First-principles data

orthorhombic CdSSe4Zn4 (Imm2, No. 44), Li on the Zn site, defect at 4d (0, 0.4, 0.02), synthesis conditions under which it forms most readily
functional: r2SCAN with HSE06 band edges
E_form at the VBM (q = 0): 1.16 eV
E_form at the VBM (q = -1): 1.24 eV

tetragonal ordered Mg0.5Zn0.5Se (P-4m2, No. 115), Zn-on-Se antisite defect, under the most favorable growth conditions for the defect
functional: r2SCAN+rVV10 with HSE06 band edges
remark: further charges may be stable
E_form at the VBM (q = +4): -0.37 eV
E_form at the VBM (q = +3): -0.13 eV
E_form at the VBM (q = +2): -0.03 eV
E_form at the VBM (q = +1): 1.40 eV
E_form at the VBM (q = 0): 3.17 eV
E_form at the VBM (q = -1): 5.92 eV

orthorhombic GeRhTe (Pbca, No. 61), O on the Te site, under the most favorable growth conditions for the defect
functional: r2SCAN with HSE06 band edges
E_form at the VBM (q = +2): 3.74 eV
E_form at the VBM (q = +1): 3.55 eV
E_form at the VBM (q = 0): 2.81 eV
E_form at the VBM (q = -1): 3.60 eV
E_form at the VBM (q = -2): 4.63 eV

cubic ordered Ga0.75Al0.25P (P-43m, No. 215), Si on the Al site, under the most favorable growth conditions for the defect
functional: r2SCAN with HSE06 band edges
E_form at the VBM (q = +1): -1.03 eV
E_form at the VBM (q = 0): 1.22 eV

orthorhombic CuSScSe2Sr (Cmcm, No. 63), Co on the Sc site, under the most favorable growth conditions for the defect
functional: r2SCAN with HSE06 band edges
E_form at the VBM (q = 0): 1.60 eV
E_form at the VBM (q = -1): 1.68 eV
E_form at the VBM (q = -2): 3.31 eV

triclinic Al2Fe3Si3 (P-1, No. 2), Ga on the Si site, Wyckoff position 2i (0.46, 0.59, 0.65), at the chemical potential limit that most favours the defect
functional: r2SCAN with HSE06 band edges
remark: further charges may be stable
E_form at the VBM (q = -1): 0.53 eV

orthorhombic Cs2Te2 (Pbam, No. 55), N on the Te site, under the most favorable growth conditions for the defect
functional: r2SCAN+rVV10 with HSE06 band edges
E_form at the VBM (q = +1): 3.61 eV
E_form at the VBM (q = 0): 3.97 eV
E_form at the VBM (q = -1): 5.18 eV

NaBa3TaO6 (R-3c), F on O's site, in the growth that favours it most
functional: r2SCAN with HSE06 band edges
remark: further charges may be stable
E_form at the VBM (q = +1): -3.23 eV
E_form at the VBM (q = 0): 1.35 eV

perovskite SrHfS3 (Pnma), Sr vacancy, in the growth that favours it most
functional: r2SCAN with HSE06 band edges
remark: further charges may be stable
E_form at the VBM (q = +4): 0.03 eV
E_form at the VBM (q = +2): 0.60 eV
E_form at the VBM (q = +1): 2.25 eV
E_form at the VBM (q = 0): 2.83 eV
E_form at the VBM (q = -2): 3.93 eV

trigonal Ag2BaS2 (P-3m1, No. 164), Sr on the Ag site, under the most favorable growth conditions for the defect
functional: r2SCAN with HSE06 band edges
E_form at the VBM (q = +1): 0.45 eV
E_form at the VBM (q = 0): 2.41 eV

paracelsian-type Ga2O8Si2Sr, Al on the Si site, Wyckoff 4e, fractional coordinates (0.06, 0.08, 0.74), defect formation energy minimized over allowed chemical potentials
functional: r2SCAN with HSE06 band edges
remark: further charges may be stable
E_form at the VBM (q = 0): 1.82 eV
E_form at the VBM (q = -1): 3.93 eV

rutile germanium dioxide (P42/mnm, No. 136), Ga on the Ge site, under the most favorable growth conditions for the defect
functional: r2SCAN with HSE06 band edges
remark: further charges may be stable
E_form at the VBM (q = 0): 1.90 eV
E_form at the VBM (q = -1): 2.56 eV